DFT results

Formula, Theory, Conduction-band density of states effective mass [m_e], DOS effective mass m_d* for holes [m_e], Smallest splitting between the lowest and next conduction bands near the conduction band minimum [eV], m*_e along the lightest axis [m_e], m*_e along the heaviest axis [m_e], Absolute CBM offset between spin channels [eV]
tetragonal spinel Zn2GeO4, r2SCAN+rVV10, 0.27, 7.27, 2.73, 0.27, 0.28, 0.00